DFT results

Neutral iridium on the zinc site (Ir_Zn) in tetragonal Sc3Ir2Zn (space group P4/mmm) (24 atoms per supercell, pure elements as reference) was studied in HSE06 (remark: doubtful: it includes the strain energy of another functional's geometry), where its defect formation energy equals -1.3 eV.
Within rMS-RPBEl, a neutral Al vacancy (site 3 of 3) in RuCo2Ni3Al6 (space group I4mm) (24-atom cell, from the pure elements) (remark: doubtful: it includes the strain energy of another functional's geometry) is found to have a defect formation energy of 3.3 eV.